DFT results

BaPdSnS4 (I4/mcm) | an optimally tuned hybrid (PBE-based, with a spin-orbit correction) | calculated optimally tuned hybrid-functional separation between the lowest direct gap and the fundamental gap: 0.04 eV